Ca<sub>2</sub>GaAlO<sub>5</sub> in Ima2, no. 46, (110) facet | DFT-r2SCAN | surface energy γ: 1.5 J/m²
CaGdTiTaO<sub>7</sub> in Imma, no. 74 | DFT-HSE06 | calculated bandgap energy: 4.6 eV